Simulation summary

According to transition-state theory on ωB97M-V//r²SCAN+rVV10, the reaction PH3 → PH2* + H* (with the H going to the surface's O, opening one of the surface's Si-O bonds) on methylated amorphous SiO2 with 2.8 Si-CH3/nm² and 1.4 OH/nm² (model of SiOCH) (1.45 nm² cell, gas at 10 Pa) (remark: r2SCAN+rVV10 missed its lab check on sticking probabilities; a lower path may exist; one patch of a glass that a learned potential made; the product can fall back, so it assumes a further step that takes 1 s; the slab may have a lower form; with estimated vibrations) has a log10(r_net / s⁻¹) per site at 150 °C, competing reactions neglected of -30.1, a log10(r_net / s⁻¹) per site at 250 °C, competing reactions neglected of -26.4, a log10(r_net / s⁻¹) per site at 350 °C, competing reactions neglected of -24.2 and a log10(r_net / s⁻¹) per site at 450 °C, competing reactions neglected of -22.6.
At the transition-state theory on HSE06-D3(BJ)//r²SCAN+rVV10 level, the reaction Ru(CO)3(tmm·H)* + H2 → RuH(CO)3* + tmm·H2 on β-Si3N4(0001) with 6.0 OH and 6.0 NH per nm², carrying the product of O-H* + Ru(tmm)(CO)3 → O-Ru(CO)3(tmm·H)* (1.50 nm² cell, gas at 10 Pa) (remark: not checked against measurements; the slab has a lower form; with estimated vibrations) shows a log10(r_net / s⁻¹) per site at 150 °C, competing reactions neglected of -10.5, a log10(r_net / s⁻¹) per site at 250 °C, competing reactions neglected of -8.0, a log10(r_net / s⁻¹) per site at 350 °C, competing reactions neglected of -6.2 and a log10(r_net / s⁻¹) per site at 450 °C, competing reactions neglected of -5.0.